Pd(111) with 1.0 Cl per nm² on its terrace, etch step *PdCl + *Cl → PdCl2(g) (the Pd is an adatom, and takes Cl from the terrace), 1.05 nm² cell by RPBE//r2SCAN+rVV10 (remark: not checked against measurements; a higher saddle may lie on the way; its electronic state is in doubt; the open-shell product is less sure) -> overall barrier (largest rise from any state to a later one, desorption included) 2.45 eV
inward diffusion of O at the Al-terminated γ-TiAl(110) surface, indices of the four-atom cell, the most weakly bound atom of an adsorbed layer of 10.2 O atoms/nm² (7 per cell), with the others left on the surface, from its most stable site on the surface to that up to 2.15 Å deep by r2SCAN+rVV10 on rescaled rev-vdW-DF2 geometries (remark: not checked against measurements; the slab may have a lower magnetic state; the saddle leads to a state with another adatom moved) -> overall barrier (without zero-point energy) 1.03 eV
F-terminated bixbyite In₂O₃(111) (3.4 F nm⁻²), ligand transfer F* + AlCl(CH3)2 → Cl* + AlF(CH3)2, which hands Cl to a top In atom (originally bonded to 3 O and 3 F), A = 1.78 nm² per surface cell by r2SCAN+rVV10 (remark: this method missed its lab check on barriers; a higher saddle may lie on the way; a lower path may exist; a more strongly bound state lies off this path; the reagent may bind far more strongly at the surface's O; the saddle may be that of another motion) -> overall barrier (largest rise from any state to a later one, desorption included) 2.28 eV
Ta(110) with 0.8 Cl/nm² on the terrace, etch step *Ta + *Cl → TaCl(g) (the Ta is an adatom, and takes Cl from the terrace), A = 1.23 nm² per surface cell by rev-vdW-DF2//r2SCAN+rVV10 (remark: not checked against measurements; a higher saddle may lie on the way; its electronic state is in doubt; the open-shell product is less sure) -> overall barrier (largest rise from any state to a later one, desorption included) 7.04 eV
F-terminated Ge(100)-(2×1), one F per dimer atom, etch step (*Ge)GeF3 + Br(g) → *Ge• + GeBrF3(g) (Br• breaking the last Ge-Ge back bond; once the site has reacted with 2 F2), A = 1.28 nm² per surface cell by rev-vdW-DF2//r2SCAN+rVV10 (remark: r2SCAN+rVV10 missed its lab check on barriers; a barrierless path may exist; any barrier to the etchant's arrival is left out; other bonds change too; semilocal DFT tends to lower or remove radicals' barriers; the saddle covers only a later part of the step) -> overall barrier (largest rise from any state to a later one, desorption included) 0.52 eV
F out-diffusion at Si-terminated NiSi₂(111), F coverage 5.9 nm⁻² (3 per cell), least strongly bound atom, lowest-energy site at depth 2.58–5.16 Å → lowest-energy subsurface site at depth ≤ 2.58 Å, others stay on the surface by BEEF-vdW on rescaled rev-vdW-DF2 geometries (remark: not checked against measurements; a whole plane shifted sideways, so it may depend on the slab's size) -> overall barrier (without zero-point energy) 0.71 eV
fivefold site on the (011̄2) surface of GaF₃, ligand transfer F* + HI → I* + HF, which hands I to a top Ga atom (originally bonded to 5 F), A = 2.01 nm² per surface cell by rev-vdW-DF2//r2SCAN+rVV10 (remark: r2SCAN+rVV10 missed its lab check on barriers; a barrierless path may exist; a lower path may exist; the product has a lower form; the saddle may be that of another motion) -> overall barrier (largest rise from any state to a later one, desorption included) 1.31 eV
Si(100)-(2×1):H (one H per dimer atom), reaction Si-H* + Sn(iPr)(NMe2)3 → Si-Sn(iPr)(NMe2)2* + HNMe2 (ligand exchange on a hydrogen-ended surface), lateral cell size 1.18 nm² by HSE06-D3(BJ)//r2SCAN+rVV10 with a ωB97M-V cluster correction (remark: not checked against measurements; includes a rearrangement after desorption) -> overall barrier (largest rise from any state to a later one, desorption included) 0.60 eV